Computed values

[r2SCAN meta-GGA] CrB-type nickel monoboride, neutral He in an interstitial position (Heᵢ), 24-atom supercell: density of states within about 0.4 eV of the Fermi energy = 0.288 states/eV per atom
[DFT-LDA] CsTlF2 [C2/m] (remark: doubtful: it includes the strain energy of another functional's geometry): formation energy per atom = -2.25 eV/atom
[GGA-PBEsol] Fe₄Ni₅, (100)-oriented slab, ~11 Å slab cut parallel to {110} of the cubic parent structure, with Mn occupying the outermost Fe sites: density of states within about 0.2 eV of the Fermi energy = 0.986 states/eV per atom, spin polarization ratio near the Fermi energy = -64.34 %, maximum spin magnetic moment on a single atom = 3.781 μ_B
[PBEsol+SOC] UPO₄Cl [Cmcm], (001) surface, 7.0 Å thick: electron affinity χ = 4.53 eV
[GGA-PBEsol] Ag6Cd2HgSn3S6Se6 [P1]: E_mix (ref. Ag₂HgSnS₂Se₂ and Ag₂CdSnS₂Se₂, both P1) = -0.166 meV/atom
[HSE06 hybrid DFT] LaS₂ (lanthanum disulphide) [Pnma], P replacing S (PS) (site 2 of 3), 1 out of 32 (remark: doubtful): calculated largest eigenvalue gap in the neighborhood of the Fermi level = 0.640 eV, total spin magnetic moment of the cell = 1 μ_B, maximum spin magnetic moment on a single atom = 0.292 μ_B
[r2SCAN meta-GGA] Hf₄RhIn [P4/mmm], (110) surface, 4.6 Å thick: E_vac − EF = 3.98 eV
[HSE06 hybrid DFT] Si₂CGe [Fmm2] (remark: doubtful: it includes the strain energy of another functional's geometry): formation energy per atom = 0.37 eV/atom
[HSE12] FeRh₂Ge, (100)-oriented slab, ~8 Å thick, indexed on the ordered crystal's axes, outermost Fe replaced by Co: net magnetic moment μ = 0.96 μ_B/atom
[HSE06 hybrid DFT] Zr3Cr2N5 [C2/m], (100) surface, 17.5 Å film: net magnetic moment μ = 0.54 μ_B/atom
[HSE06 hybrid DFT] Zn₈SeTe₇ [Pmm2]: lowest photon energy hν with α ≥ 10 μm⁻¹ = 3.231 eV, 589 nm reflectivity = 24.38 %, 589 nm refractive index = 2.951, 193 nm refractive index = 1.638
[HISS] MgNi₆Ge₆ [P6/mmm], (101̄1) surface, 7.6 Å thick (remark: doubtful: it includes the strain energy of another functional's geometry): surface energy = 1.33 J/m²
[r2SCAN meta-GGA] CdZn₇S₈ [Pm], P replacing S (PS) (site 6 of 8), 1 out of 16 (remark: doubtful): total spin magnetic moment of the cell = 0.333 μ_B, maximum spin magnetic moment on a single atom = 0.115 μ_B
[r2SCAN meta-GGA] SNAS (Sr₃Al₃Si₂NbO₁₄): formation energy per atom = -3.33 eV/atom
[r2SCAN-L] Mg₃VO₄ [Pm3̄m], Mo replacing vanadium (Mo_V), 1 out of 4: total spin magnetic moment of the cell = 0.958 μ_B, maximum spin magnetic moment on a single atom = 2.521 μ_B
[OFR2] MgSc₄Ag, (101)-oriented slab, thickness ≈ 13 Å: E_vac − EF = 3.16 eV